ZnAl2O4 [Cmcm] | SevenNet-0+D3(BJ) (machine-learned potential) | formation energy: -2.58 eV per atom; vs expt.: ZnAl2O4 (gahnite, Fd-3m): formation enthalpy = -493.6 kcal/mol (298 K)
HfZrN₂ [P6₃/mmc, no. 194] | DFT (PBEsol) | formation energy: -1.94 eV per atom